First-principles data

At the r2SCAN+D4 level, tetragonal Li2CsI3 (P-4m2, no. 115) (at 4 GPa) shows a cell volume per atom of 31 Å3/atom.